DFT results

Q: What does DFT-PBEsol give for polar orthorhombic (Pca21) ZrO2 with Al on 6.25% of the cation sites and Ta on 6.25% of the cation sites (clamped to the polar phase's (001) plane at +2% biaxial strain, in its own lowest orientation, one quasi-random Zr28Al2Ta2O64 cell) (remark: not checked against measurements)?
A: The energy relative to the monoclinic film is 65.7 meV per formula unit.